DFT results

Ge at the Σ5 symmetric tilt grain boundary with [001] tilt axis and (210) GB plane in bcc Mo, 0.89 nm² per solute atom
functional: r2SCAN meta-GGA
remark: not checked against measurements
free-surface segregation energy from a substitutional site in bulk Mo (negative if bound) (solute left where the cleavage finds it): -2.34 eV